* BaLa2MgO5 [#140], compare: mixture: DFT-PBEsol GGA-PBEsol bandgap E_g 3.39 eV